- CuGaI₃Br (P1): r²SCAN+rVV10 rms displacement u_rms of I along [100] at T = 298 K 0.145 angstrom, √⟨u_b²⟩ of I at 298 K 0.157 angstrom, rms displacement of I along c at 298 K 0.157 angstrom, rms displacement u_rms of Br along [100] at T = 298 K 0.167 angstrom, √⟨u_b²⟩ of Br at 298 K 0.148 angstrom, rms displacement of Br along c at 298 K 0.134 angstrom
- pyrite-type RuS2 (Pa-3), on the r2SCAN structure: G0W0 from r²SCAN, plus r²SCAN's shift by spin-orbit coupling computed Eg 1.20 eV [lab value: band gap 1.3 eV (pyrite, indirect, approximate, optical absorption)]
- yttrium oxyfluoride (0001) [R-3m] grown on bismuth oxyselenide (101) [I4/mmm]: r²SCAN+rVV10 with HSE06 band edges conduction band discontinuity ΔEc (positive if higher in YOF) 2.92 eV
- In₄Sb₂S₉ (P-3c1): HSE06 with spin–orbit coupling S_undoped(900 K) -293 μV/K
- Nb₂MoO₈ (P1), Mo antisite on the Nb site, at (0, 0, 0) on Wyckoff site 1a, growth optimized to form this defect: r²SCAN with HSE06 band edges (remark: further charges may be stable) formation energy (EF = Eg/2) -0.58 eV
- CsAu₂AsS₄ (I222): r²SCAN+rVV10 magnitude of CQ(Au) 644 MHz, highest nuclear quadrupole resonance frequency of gold 325 MHz
- K₂OsO₂Cl₄ (I4/mmm), 189Os Mössbauer spectrum: DFT (r2SCAN) Os Mössbauer quadrupole coupling constant e²qQ -50.53 mm/s, Os-site Vzz -70.9 ×10²¹ V/m², EFG asymmetry parameter η at the Os site 0.00
- K₂ZrGe₂O₇ (C2/c), Sb replacing Ge, growth conditions most conducive to defect formation: r²SCAN with HSE06 band edges (remark: further charges may be stable) defect formation energy at the valence band maximum (q = +1) -2.05 eV, defect formation energy at the valence band maximum (q = 0) 1.69 eV, defect formation energy at the valence band maximum (q = -1) 5.32 eV